Computed values

ordered Hf0.25Ti0.75O2 (C222, orthorhombic), at 4 GPa | GGA-PBEsol | lattice constant a: 5.394 Å | lattice constant b: 9.711 Å | lattice constant c: 5.401 Å | density: 5.283 g/cm³ | mean distance to the nearest neighbour: 1.930 Å | shortest distance from O to its first shell of neighbours: 1.901 Å
In2CO (P3m1) | TPSS | density of states within about 0.2 eV of the Fermi level: 0.191 states/eV per atom | mean Fermi velocity: 4.223 10⁵ m/s
Se8 Sn3 Ta1 (P2/m, monoclinic), -0.5% biaxial strain in the (010) plane | PBE+D3(BJ) | calculated band gap: 0.0 eV
post-perovskite CaRuO3 | GGA-PBEsol | density of states within about 0.2 eV of the Fermi level: 0.670 states/eV per atom
C1 Ge1 Sn2 (R3m, rhombohedral) | GGA-PBEsol | density of states within about 0.2 eV of the Fermi level: 0.172 states/eV per atom
Ge3 Se1 Sn2 Te4 (Cm, monoclinic) | GGA-PBEsol (remark: doubtful: the gap is so narrow that the bands may be crossed or inverted) | calculated band gap: 0.1 eV
C1 Ge5 Si5 Sn1 (Pm, monoclinic), -1% uniaxial strain along [100] | r²SCAN | volume: 20 Å³/atom
fluorite-type MgF2 (Fm-3m, cubic) | GGA-PBEsol | calculated band gap: 6.3 eV; vs experiment: MgF2 (P42/mnm): optical gap = 11.8 eV (single crystal)
MgSnAs2 (R3m) | GGA-PBEsol (remark: doubtful) | density of states within about 0.2 eV of the Fermi level: 0.071 states/eV per atom
Hf1 Re1 S2 Se2 (P-6m2, hexagonal), +3.6% biaxial strain in the (0001) plane | MS2 | density of states within about 0.2 eV of the Fermi level: 0.341 states/eV per atom
Ga1 In2 P1 Sb2 (I-4m2, tetragonal), +1% uniaxial strain along [001] | PET-OMAD-S (machine-learned potential) | volume: 29 Å³/atom
CdSnO2 (P4mm) | HSE | calculated band gap: 1.3 eV